Computed values

## ZrO2 in the polar orthorhombic Pca2_1 structure with Gd replacing 6.25% and Ti replacing 3.12% of the cations, charge-balanced by vacancies on 1.56% of the O sites, stress-free, one quasi-random Zr29Gd2TiO63 cell, uniform polarization reversal through the tetragonal structure
r2SCAN+rVV10 results
remark: this method missed its lab check; real films switch at far lower fields
intrinsic Ec from the steepest slope of the path (forward): 6.6 MV/cm
intrinsic Ec from the steepest slope of the path (backward): 6.3 MV/cm

## silicon-doped Hf0.5Zr0.5O2 in the polar Pca2_1 phase, Si on 6.25% of cation sites, (111) film at -2% biaxial strain, one quasi-random Hf15Zr15Si2O64 cell, uniform polarization reversal through the tetragonal structure
r2SCAN+rVV10 results
remark: this method missed its lab check; the path passes a structure below both polar states; the tetragonal structure is distorted; real films switch at far lower fields
intrinsic Ec from the steepest slope of the path (forward): 17.9 MV/cm
intrinsic Ec from the steepest slope of the path (backward): 11.7 MV/cm

## polar orthorhombic (Pca21) HfO2 with Mg on 3.12% of the cation sites and compensating vacancies on 1.56% of the O sites, (111) film at -3% biaxial strain, one quasi-random Hf31MgO63 cell, uniform polarization reversal with oxygen crossing the cation planes, through Pbcm
r2SCAN+rVV10 results
remark: this method missed its lab check; real films switch at far lower fields
intrinsic Ec from the steepest slope of the path (forward): 15.5 MV/cm
intrinsic Ec from the steepest slope of the path (backward): 16.5 MV/cm

## wurtzite GaN with Sc on 16.7% of the cation sites, with the dopants filling whole columns along c, stress-free, Ga40Sc8N48 cell, uniform polarization reversal through the layered hexagonal structure
LDA results
remark: the same calculation in r2SCAN+rVV10 missed its lab check; real films switch at far lower fields
intrinsic Ec from the steepest slope of the path (forward): 32.9 MV/cm
intrinsic Ec from the steepest slope of the path (backward): 32.8 MV/cm

## polar Pca2₁ phase of ZrO2 with 3.12 cat.% Sr and compensating vacancies on 1.56% of O sites, (001) film at +1% biaxial strain, one quasi-random Zr31SrO63 cell, uniform polarization reversal through the tetragonal structure
LDA results
remark: the same calculation in r2SCAN+rVV10 missed its lab check; the tetragonal structure is distorted; real films switch at far lower fields
intrinsic Ec from the steepest slope of the path (forward): 9.9 MV/cm
intrinsic Ec from the steepest slope of the path (backward): 5.7 MV/cm

## wurtzite Al0.75Sc0.25N alloyed with Gd at 16.7% of the cation sites, stress-free, one quasi-random Al28Sc12Gd8N48 cell, uniform polarization reversal through the layered hexagonal structure
GGA-PBEsol results
remark: the same calculation in r2SCAN+rVV10 missed its lab check; real films switch at far lower fields
intrinsic Ec from the steepest slope of the path (forward): 12.3 MV/cm
intrinsic Ec from the steepest slope of the path (backward): 13.9 MV/cm

## wurtzite GaN alloyed with Sc at 20.8% of the cation sites, stress-free, one quasi-random Ga38Sc10N48 cell, uniform polarization reversal through the layered hexagonal structure
r2SCAN+rVV10 results
remark: this method missed its lab check; real films switch at far lower fields
intrinsic Ec from the steepest slope of the path (forward): 28.9 MV/cm
intrinsic Ec from the steepest slope of the path (backward): 28.9 MV/cm

## polar orthorhombic (Pca21) HfO2 with Sb on 18.8% of the cation sites and compensating vacancies on 4.69% of the O sites, stress-free, one quasi-random Hf26Sb6O61 cell, uniform polarization reversal with the polar and spacer layers swapping roles
r2SCAN+rVV10 results
remark: this method missed its lab check; another path to the same state is lower; real films switch at far lower fields
intrinsic Ec from the steepest slope of the path (forward): 8.7 MV/cm
intrinsic Ec from the steepest slope of the path (backward): 3.4 MV/cm

## polar orthorhombic (Pca2_1) ZrO2, Mo on 6.25% of cation sites, compensating cation vacancies on 3.12% of cation sites, stress-free, one quasi-random Zr29Mo2O64 cell, uniform polarization reversal through the tetragonal structure
GGA-PBEsol results
remark: the same calculation in r2SCAN+rVV10 missed its lab check; real films switch at far lower fields
intrinsic Ec from the steepest slope of the path (forward): 9.9 MV/cm
intrinsic Ec from the steepest slope of the path (backward): 7.1 MV/cm

## O-deficient orthorhombic Pca2_1 HfO2 with uncompensated vacancies on 1.56% of the O sites, stress-free, Hf32O63 cell, uniform polarization reversal through the tetragonal structure
r2SCAN+rVV10 results
remark: this method missed its lab check; real films switch at far lower fields
intrinsic Ec from the steepest slope of the path (forward): 19.4 MV/cm
intrinsic Ec from the steepest slope of the path (backward): 19.6 MV/cm

## wurtzite AlN alloyed with Lu at 16.7% of the cation sites, (0001) film at +2% biaxial strain, one quasi-random Al40Lu8N48 cell, uniform polarization reversal through the layered hexagonal structure
LDA results
remark: the same calculation in r2SCAN+rVV10 missed its lab check; real films switch at far lower fields
intrinsic Ec from the steepest slope of the path (forward): 22.0 MV/cm
intrinsic Ec from the steepest slope of the path (backward): 22.0 MV/cm

## polar orthorhombic (Pca21) Hf0.5Zr0.5O2 with V on 12.5% of the cation sites and compensating vacancies on 3.12% of the cation sites, stress-free, one quasi-random Zr14Hf13V4O64 cell, uniform polarization reversal with oxygen crossing the cation planes, through Pbcm
LDA results
remark: the same calculation in r2SCAN+rVV10 missed its lab check; real films switch at far lower fields
intrinsic Ec from the steepest slope of the path (forward): 13.3 MV/cm
intrinsic Ec from the steepest slope of the path (backward): 28.3 MV/cm